Simulation summary

Within r2SCAN+rVV10, interstitial B at the coincidence interface of Pnma NiSi(010) with two sheets of graphene (one solute atom per 1.13 nm², matched at 4:21 surface cells, rotated by 12.6°, graphene strained by 2.4% and 1%) (remark: not checked against measurements; an idealized interface, with no sites tried inside the graphene) is found to have an E_seg at the most stable site, relative to a bulk NiSi interstitial site (negative = bound) of -1.88 eV. Within DFT-r2SCAN, B interstitial at the (110) twin boundary in MnP-type NiSi (most stable interstitial site that displaces no host atom, one solute atom per 0.68 nm²) (remark: not checked against measurements) is found to have an E_seg relative to a bulk NiSi interstitial site (negative = bound) of -0.45 eV.